crystal  symmetry  case  method  remark  result  expt.
ordered Al0.5Ga0.5As  Cm  neutral arsenic vacancy (site 4 of 4), 36-atom simulation cell, with respect to the elemental phases  PET-OMat-S+D3(BJ) (machine-learned potential)  -  defect formation enthalpy ΔHf 3.43 eV  -
Ga2InSb3(11-20) slab  P3m1  film 6.6 angstroms in thickness  PBEsol  -  E_vac − E_VBM 4.64 eV  -
NbWSe4  Cm  nanosheet, 2-layer-thick film  LDA  -  work function φ 5.70 eV  -
Zr3NbC4(11-20) slab  R-3m  film 8.2 angstroms in thickness  LDA  doubtful: it includes the strain energy of another functional's geometry  surface energy per unit area 3.61 J/m2  -
TaWGeSi3  Amm2  (010) surface, 9.2 Å film  MS2  -  work function φ 4.32 eV  -
Nb(110) slab  Im-3m  film 9.3 angstroms in thickness  PET-OMat-S (machine-learned potential)  -  surface energy per unit area 1.99 J/m2  Nb (Im-3m): mean surface energy = 2.1 J/m² (high temperature, printed temperature unit doubtful)
ordered W0.5Mo0.5Te2  P-6m2  niobium-on-tungsten substitution, site fraction 1/4  rev-vdW-DF2  doubtful  net magnetic moment of the simulation cell (spin only) 0.293 μB; largest single-site spin moment (m_max) 0.041 μB  -
WMoSe2Te2  P3m1  neutral selenium vacancy (next to 3 Mo), 24-atom simulation cell, with respect to the elemental phases  PET-OMat-S (machine-learned potential)  doubtful: it includes the strain energy of another functional's geometry  defect formation enthalpy ΔHf 3.07 eV  -
In2GaAlO6  P-6m2  -  r2SCAN  doubtful: it includes the strain energy of another functional's geometry  ΔHf -2.24 eV/atom  -
PdP2  C2/c  -  r2SCAN  doubtful: it includes the strain energy of another functional's geometry  ΔHf -0.48 eV/atom  -
Hf2Ti2AlN3  P63/mmc  zirconium-on-hafnium substitution, x_Zr = 25%  r2SCAN  -  DOS within ~0.4 eV of EF 0.269 states/eV per atom  -
ordered Si0.5Ge0.5O2(010) slab  Cmmm  film 15.5 angstroms in thickness  rigid-ion Morse (force field)  -  surface energy per unit area 1.89 J/m2  -
Cr2MoWN4  P2/m  -  PBE  -  DOS within ~0.4 eV of EF 0.675 states/eV per atom; ΔE_mix vs. P-3m1 CrMoN2 and P-3m1 CrWN2 -2.657 meV atom⁻¹  -
L12 TiZn3  Pm-3m  (111) surface, 4.5 Å film  PBEsol  -  DOS within ~0.2 eV of EF 0.745 states/eV per atom  -
Ge3Bi2Te6  Cm  neutral Ge vacancy (site 2 of 3), 33-atom cell  rVV10  -  DOS within ~0.4 eV of EF 0.240 states/eV per atom  -
SbBr3  C2/m  sheet, 4 layers  optB88-vdW  -  E_vac − E_VBM 6.67 eV  -